Yttrium incorporated on the hafnium sublattice in ferroelectric orthorhombic hafnia (charge 0, spin 1/2, about C1 symmetry, nucleus: Hf with 7 O at 2.03 to 2.25 Å, 2.25 Å from the atom with the most spin) was studied in DFT-HSE06 (remark: a lower, rearranged state exists; the defect's images may have set the spin's place; the electron may be partly the host's own; the isotropic part lacks core polarization), where its smallest-magnitude principal value of the ¹⁷⁷Hf hyperfine tensor equals -8.43 MHz, its intermediate-magnitude principal value of the ¹⁷⁷Hf hyperfine tensor equals -9.12 MHz and its ¹⁷⁷Hf principal hyperfine coupling constant (largest in magnitude) equals -9.58 MHz.